A Co(Si) center in 4H-SiC (P6₃mc, no. 186) (4H polytype, charge -2, spin 3/2, on the hexagonal site of Si, about C3v symmetry, nucleus: C with 3 Si at 1.82 Å and 1 Co at 2.03 Å, 2.03 Å from the atom with the most spin) was studied in DD-PBE0 on HSE06 geometries, where its isotropic ¹³C hyperfine coupling constant equals 1.66 MHz, its axial component b of the carbon-13 hyperfine tensor (A∥ = a + 2b) equals 1.96 MHz and its Voronoi atomic spin population ρ equals 0.054 electrons.